DFT results

A freestanding (100) thin film (t = 0.73 nm) of PtAl [P2_13, #198] (6 at. layers, each face Al/Pt-term. and cut 0.92 Å above next Al/Pt layer, ordered N(ads) on top face, 4.2 at./nm², T = 300 K, I ∥ higher-conductance in-plane <100>) was studied in PBEsol on rescaled r²SCAN geometries (remark: not checked against measurements), where its Sharvin conductance per unit width equals 3.48 G₀/nm, its ballistic conductance per unit area equals 0.369 ×10¹⁵ S/m², its Sharvin conductance per unit area relative to the bulk value equals 1.77, its conductivity relative to bulk at the same constant relaxation time equals 1.48 and its G_bal/G_bal,clean along the same crystal direction equals 0.755.
Within RPBE on rescaled r²SCAN geometries, a freestanding (0001) thin film (t = 0.45 nm) of Re [P6_3/mmc, #194] (2-layer slab at 300 K, current in the [1-100] direction) (remark: not checked against measurements) is found to have a Sharvin conductance per unit width of 8.61 G₀/nm, a ballistic conductance per unit area of 1.48 ×10¹⁵ S/m², a Sharvin conductance per unit area relative to the bulk value of 1.35 and a conductivity relative to bulk at the same constant relaxation time of 1.23.
Within DFT (r2SCAN), a freestanding (111) thin film (t = 0.49 nm) of Nb3Al [Pm-3n, #223] (7-atomic-layer slab, Al termination on both surfaces, 300 K, current ∥ [1-21]) (remark: not checked against measurements) is found to have a Sharvin conductance per unit width of 2.71 G₀/nm, a ballistic conductance per unit area of 0.431 ×10¹⁵ S/m², a Sharvin conductance per unit area relative to the bulk value of 0.425 and a conductivity relative to bulk at the same constant relaxation time of 0.390.
A freestanding (110) thin film (t = 1.27 nm) of TiAl [P4/mmm, #123] (9-layer film with Al termination top and bottom, indexed on the four-atom cell, 300 K, I ∥ [001]) was studied in PBEsol on rescaled r²SCAN geometries (remark: not checked against measurements; a lower magnetic state may have been missed), where its width-normalized ballistic conductance at ΔEF = -0.2 eV equals 9.76 G₀/nm, its width-normalized ballistic conductance at ΔEF = -0.1 eV equals 9.60 G₀/nm, its width-normalized ballistic conductance at ΔEF = +0.1 eV equals 8.13 G₀/nm and its width-normalized ballistic conductance at ΔEF = +0.2 eV equals 9.52 G₀/nm.